Computed values

r2SCAN meta-GGA run on Nb3Mo2Ru(213) surface (P4/mmm) finished: surface energy = 2.87 J/m2